First-principles data

| Crystal | Space group | System | Theory | Mean Sc 2p3/2 core-level shift due to screening [eV] |
|---|---|---|---|---|
| Sc<sub>12</sub>ZnN<sub>13</sub> | I4/m, #87 | element: Sc | r2SCAN | 1.50 |
| Sc<sub>15</sub>ZnN<sub>16</sub> | Im-3m, #229 | element: Sc | r2SCAN | 1.46 |
| Sc<sub>9</sub>ZnN<sub>10</sub> | P4/m, #83 | - | r2SCAN | 1.51 |